| Crystal | Case | Functional | Remark | Result |
|---|---|---|---|---|
| Rh(acac)2 adsorbed on Si-terminated MnP-type RhSi(011) (axes b < a < c) | acac: acetylacetonate | r2SCAN+rVV10//rev-vdW-DF2 | the same calculation in rev-vdW-DF2 missed its lab check | ΔE_form (ref. Rh(s), CH4(g), H2O(g), H2(g)) 9.04 eV |
| interstitial F in amorphous InGaZnO4 (cooling rate of 3 × 10¹² K/s) | fluoride site in the -1 state, F–cation distances 2.08 Å (Ga), 2.15 Å (Zn), 2.17 Å (Zn), E_F at the CB edge, vs. ½F2 | HSE06 | a learned potential made the glass; not checked against measurements; one site in one model | energy required to form the defect in charge state -1 -3.17 eV |